First-principles data

* rutile TiO<sub>2</sub>, (100) film at -3% biaxial strain, space group Pnnm: r2SCAN+rVV10 (remark: not checked against measurements) O weight at the valence band maximum (VBM) 0.92, Ti weight at the valence band maximum (VBM) 0.08, Ti contribution to the conduction band minimum 0.95, O contribution to the conduction band minimum 0.05